Computed values

compound & case & method & remark & C_Q(⁶⁹Ga) [MHz] & atomic spin population (Voronoi partitioning) [electrons] \\
\hline
wurtzite GaN & Ga-site Mg (Mg_Ga), charge 0, spin 1/2, about C1 symmetry, nucleus: Ga with 4 N at 1.91 to 1.96 Å, 1.91 Å from the atom with the most spin, mean of 2 alike, the higher in isotropic coupling's size of 2 such & PBEsol on HSE06 geometries & may not be the lowest state of this charge; the cell is far too small for this state; not a gapped ground state in this method & -10.8 & 0.001 \\